## methyl-terminated amorphous SiO₂ with residual OH (2.8 Si-CH₃ and 1.4 OH per nm²), a model of SiOCH, reaction Ru(tmm)(CO)3 → Ru(tmm)(CO)2* + CO (Ru(tmm)(CO)3 = tricarbonyl(trimethylenemethane)ruthenium) at a full inhibitor layer of methanesulfonic acid (bound by MeSO3H + OH* → CH3SO3* + H2O; 0.7 per nm²), simulation cell cross-section 1.45 nm²
ωB97M-V//r2SCAN+rVV10 results
remark: not checked against measurements; one patch of a glass that a learned potential made; the slab may have a lower form
transition-state energy referenced to the reactants at infinite separation: 1.05 eV
surface reaction barrier starting from the adsorbed state: 1.58 eV
TS energy on the inhibited surface relative to that on the uninhibited surface, each at its best site: -0.06 eV
adsorbed-product state energy with respect to the isolated reactants: 0.73 eV
reaction energy to the fully separated products, referenced to the separated reactants: 0.97 eV

## InGaZnO₄ in P2/m, complex of the In vacancy and substitutional Al on the Zn site, row-ordered Ga/Zn, charge state -2, at the In site coordinated by 6 O (2.15–2.21 Å)
DFT-r2SCAN results
O Bader charge (one atom, 3.3 Å from the defect center): -1.28 e
mean Bader charge on 2 In atoms at 3.6 Å from the defect centre: 1.94 e
O Bader charge (one atom, 3.9 Å from the defect center): -1.34 e
O Bader charge (one atom, 4.0 Å from the defect center): -1.26 e
mean Bader charge on 2 In atoms at 4.4 Å from the defect centre: 1.94 e

## HfO₂ in the tetragonal P42/nmc phase, epitaxially strained to the (001) plane of the polar phase at 0% biaxial strain, in its own lowest-energy orientation
r2SCAN+rVV10 results
average Bader charge per Hf atom: 2.74 e
average Bader charge per O atom: -1.37 e

## reaction chd* → cyclo[CH2CHCHCHCHCH]* + H* on Ru(0001) precovered with 9.8 O per nm², 1.02 nm² cell, chd: 1,3-cyclohexadiene
optB88-vdW//rev-vdW-DF2 results
remark: the same calculation in rev-vdW-DF2 missed its lab check on clean surfaces' barriers; any barrier to entering the layer is left out
TS energy vs. gas-phase reactant: -0.97 eV